formula & case & method & remark & d$_{min}$(Ni–Si), adsorbate Ni to surface Si [angstrom] & d$_{min}$(C–Si), adsorbate C to surface Si [angstrom] & longest Ni-C bond length in the adsorbate [angstrom] & largest C-C bond length inside the adsorbate [angstrom] \\
\hline
Ni(CH2CHCH2)2 adsorbed on Ni-terminated δ-Ni2Si(100) (axes b < a < c) precovered with 13.4 Si per nm² & 1.05 nm² cell & rev-vdW-DF2 & the surface itself rearranges & 2.29 & 1.90 & 2.22 & 1.51 \\